- GaBrI2 [Cm], on the lattice of AlBrI2: HSE06+D3 mean nearest-neighbour (NN) spacing 2.433 Å, mean distance between the gallium site and the 4 closest atoms 2.533 Å